Simulation summary

subsurface interstitial H under the Al-terminated θ-CuAl2(001) surface, 1.4 H atoms/nm², most stable site up to 2.15 Å deep by rev-vdW-DF2 -> vibrational frequency of H in the fixed host (lowest of three modes) 715 cm⁻¹, vibrational frequency of H in the fixed host (middle of three modes) 749 cm⁻¹, vibrational frequency of H in the fixed host (highest of three modes) 1356 cm⁻¹
H adsorbate on a ferromagnetic Ni(111) slab, weakest-bound H at 10.5 atoms/nm² (5/cell), most stable site, others still adsorbed by rev-vdW-DF2 -> vibrational frequency of H in the fixed host (lowest of three modes) 917 cm⁻¹, vibrational frequency of H in the fixed host (middle of three modes) 929 cm⁻¹, vibrational frequency of H in the fixed host (highest of three modes) 1162 cm⁻¹